Calculated properties

We ran MACE-MPA-0 (machine-learned potential) on ZnIn<sub>2</sub>S<sub>2</sub>TeSe [P1] and found that its incompressibility is 33 GPa.